Computed values

With r²SCAN, we obtain for CaMg6Ag4 (P-6m2, no. 187) a minimum magnesium–silver bond distance d_min of 2.71 Å and a minimum calcium–magnesium bond distance d_min of 3.51 Å.
Calculations on LaCu2In (Pmma, no. 51) with r²SCAN yield a smallest copper–copper separation d_min of 2.60 Å, a minimum copper–indium bond distance d_min of 2.73 Å and a minimum lanthanum–copper bond distance d_min of 2.88 Å.
Calculations on CaHf(SO4)3 (R3c, no. 161) with r²SCAN yield a minimum sulfur–oxygen bond distance d_min of 1.44 Å, a minimum hafnium–oxygen bond distance d_min of 2.06 Å and a minimum calcium–oxygen bond distance d_min of 2.29 Å.
With r²SCAN, we obtain for Zr7As4 (C2/m) a minimum zirconium–arsenic bond distance d_min of 2.67 Å.
With r²SCAN, we obtain for Cu3Te4 (C2/m, no. 12) a smallest copper–copper separation d_min of 2.53 Å and a minimum copper–tellurium bond distance d_min of 2.56 Å.
Calculations on SiS2 (Pna21) with r²SCAN yield a minimum silicon–sulfur bond distance d_min of 2.13 Å.
Calculations on MnPd3Pt4 (I4/mmm, no. 139) with r²SCAN yield a minimum manganese–platinum bond distance d_min of 2.75 Å, a smallest palladium–palladium separation d_min of 2.75 Å and a minimum palladium–platinum bond distance d_min of 2.75 Å.
With r²SCAN, we obtain for SrCl2F2 (C2/m, no. 12) a smallest chlorine–chlorine separation d_min of 2.02 Å and a minimum strontium–fluorine bond distance d_min of 2.45 Å.
With r²SCAN+rVV10, we obtain for La4As2PSe (P2/m) a minimum lanthanum–arsenic bond distance d_min of 3.03 Å, a minimum lanthanum–phosphorus bond distance d_min of 3.03 Å and a minimum lanthanum–selenium bond distance d_min of 3.09 Å.
With r²SCAN, we obtain for Ca3Cu2In4 (C2/m, no. 12) a minimum copper–indium bond distance d_min of 2.68 Å, a minimum calcium–indium bond distance d_min of 3.14 Å and a minimum calcium–copper bond distance d_min of 3.16 Å.
With r²SCAN, we obtain for BaPdPtAl (R3m, no. 160) a minimum platinum–aluminum bond distance d_min of 2.56 Å, a minimum palladium–aluminum bond distance d_min of 2.60 Å and a minimum barium–platinum bond distance d_min of 3.41 Å.
Calculations on BaLa8CoSi6O26 (P1, no. 1) with r²SCAN+U yield a minimum silicon–oxygen bond distance d_min of 1.62 Å, a minimum cobalt–oxygen bond distance d_min of 2.20 Å, a minimum lanthanum–oxygen bond distance d_min of 2.30 Å and a minimum barium–oxygen bond distance d_min of 2.59 Å.